Calculations on MoO2Cl2 adsorbed on a full inhibitor layer of thiophene (bound by thiophene → C4H3S* + ½ H2; 3.9 per nm²), less one molecule per cell, on TiN(100) (clean surface) (supercell area of 1.78 nm²) with optB88-vdW//r2SCAN+rVV10 (remark: not checked against measurements; its electronic state is in doubt) yield an adsorption energy for molecular (undissociated) adsorption, negative if favourable of -3.93 eV.
With r2SCAN+rVV10, we obtain for one CO molecule in amorphous SiO2 (at one cell's lowest site, centred 3.2 Å from the nearest atom of the undisturbed glass, closest contact C to O 3.10 Å, at rest) (remark: a learned potential made the glass) a highest harmonic frequency of the guest (host atoms fixed) of 2180 1/cm, a 2nd highest harmonic vibrational wavenumber of the guest in the rigid glass of 140 1/cm, a 3rd largest harmonic wavenumber of the guest species with the host immobilized of 120 1/cm, a 4th highest harmonic frequency of the guest (host atoms fixed) of 80 1/cm, a 5th highest harmonic frequency of the guest (host atoms fixed) of 50 1/cm and a 6th highest harmonic frequency of the guest (host atoms fixed) of 40 1/cm.